Calculations on KAu$_{2}$AsS$_{4}$ in I222 with r2SCAN+rVV10 yield an electrons per atom (filled shells, K 3p) of 6.0, a band centre from the valence band top (filled shells, K 3p) of -13.64 eV, an electrons per atom (filled shells, Au 5d) of 9.6, a band centre from the valence band top (filled shells, Au 5d) of -3.40 eV, an electrons per atom (filled shells, As 4s) of 1.4 and a band centre from the valence band top (filled shells, As 4s) of -13.51 eV.
Calculations on the Hf-Nb-Cr-Al compound HfNb$_{2}$Cr$_{8}$Al in R3m with r²SCAN yield an electrons per atom (filled shells, Hf 5d) of 3.2, a band centre from the Fermi level (filled shells, Hf 5d) of -1.93 eV, an electrons per atom (filled shells, Nb 4d) of 4.2, a band centre from the Fermi level (filled shells, Nb 4d) of -2.22 eV, an electrons per atom (filled shells, Cr 3d) of 5.2 and a band centre from the Fermi level (filled shells, Cr 3d) of -1.88 eV.
With r2SCAN+rVV10, we obtain for FeTc2O8 in C2/m an electrons per atom (filled shells, Fe 3d) of 5.9, a band centre from the Fermi level (filled shells, Fe 3d) of -4.41 eV, an electrons per atom (filled shells, Tc 4d) of 4.3, a band centre from the Fermi level (filled shells, Tc 4d) of -7.10 eV, an electrons per atom (filled shells, O 2p) of 4.7 and a band centre from the Fermi level (filled shells, O 2p) of -4.99 eV.
With r²SCAN, we obtain for LaSn4 in Imma an electrons per atom (filled shells, Sn 5p) of 2.4 and a band centre from the Fermi level (filled shells, Sn 5p) of -2.82 eV.
Calculations on the La-Zn-In compound La$_{2}$ZnIn$_{8}$ in P4/mmm with r²SCAN yield an electrons per atom (filled shells, La 5d) of 2.5, a band centre from the Fermi level (filled shells, La 5d) of -2.30 eV, an electrons per atom (filled shells, La 4f) of 0.2, a band centre from the Fermi level (filled shells, La 4f) of -1.14 eV, an electrons per atom (filled shells, Zn 3d) of 9.9 and a band centre from the Fermi level (filled shells, Zn 3d) of -7.90 eV.
Calculations on Mg2Ni5GaB2 in P4/mbm with r²SCAN yield an electrons per atom (filled shells, Ni 3d) of 8.9, a band centre from the Fermi level (filled shells, Ni 3d) of -2.48 eV, an electrons per atom (filled shells, Ga 4s) of 1.3, a band centre from the Fermi level (filled shells, Ga 4s) of -7.47 eV, an electrons per atom (filled shells, Ga 4p) of 2.8 and a band centre from the Fermi level (filled shells, Ga 4p) of -3.88 eV.
With r²SCAN, we obtain for K$_{2}$CaCr$_{2}$O$_{8}$·2H$_{2}$O in P-1 an electrons per atom (filled shells, K 3p) of 6.0, a band centre from the valence band top (filled shells, K 3p) of -10.63 eV, an electrons per atom (filled shells, Cr 3d) of 3.9, a band centre from the valence band top (filled shells, Cr 3d) of -3.21 eV, an electrons per atom (filled shells, O 2p) of 4.8 and a band centre from the valence band top (filled shells, O 2p) of -1.87 eV.
Calculations on the Zn-Al compound ZnAl$_{2}$ in I4/mmm with r²SCAN yield an electrons per atom (filled shells, Zn 3d) of 9.9, a band centre from the Fermi level (filled shells, Zn 3d) of -7.94 eV, an electrons per atom (filled shells, Al 3p) of 2.4 and a band centre from the Fermi level (filled shells, Al 3p) of -4.50 eV.
Calculations on PtGeS in P2$_{1}$3 with r²SCAN yield an electrons per atom (filled shells, S 3p) of 4.5 and a band centre from the valence band top (filled shells, S 3p) of -3.97 eV.
With r²SCAN, we obtain for the Sr-Pd-Cu-Zn compound Sr$_{2}$Pd$_{3}$CuZn$_{4}$ in P-4m2 an electrons per atom (filled shells, Pd 4d) of 9.7, a band centre from the Fermi level (filled shells, Pd 4d) of -3.09 eV, an electrons per atom (filled shells, Cu 3d) of 9.9, a band centre from the Fermi level (filled shells, Cu 3d) of -2.94 eV, an electrons per atom (filled shells, Zn 3d) of 10 and a band centre from the Fermi level (filled shells, Zn 3d) of -7.35 eV.
With r²SCAN, we obtain for the Sc-Ni-Pt-In compound Sc$_{5}$Ni$_{2}$PtIn$_{2}$ in P4/mbm an electrons per atom (filled shells, Sc 3d) of 1.9, a band centre from the Fermi level (filled shells, Sc 3d) of -2.11 eV, an electrons per atom (filled shells, Ni 3d) of 8.9, a band centre from the Fermi level (filled shells, Ni 3d) of -2.38 eV, an electrons per atom (filled shells, Pt 5d) of 9.0 and a band centre from the Fermi level (filled shells, Pt 5d) of -3.91 eV.
With r²SCAN, we obtain for BaGd2PtO5 in P4/mbm an electrons per atom (filled shells, Ba 5p) of 5.9, a band centre from the valence band top (filled shells, Ba 5p) of -11.88 eV, an electrons per atom (filled shells, Gd 5d) of 1.3, a band centre from the valence band top (filled shells, Gd 5d) of -3.40 eV, an electrons per atom (filled shells, Gd 4f) of 7.1 and a band centre from the valence band top (filled shells, Gd 4f) of -3.35 eV.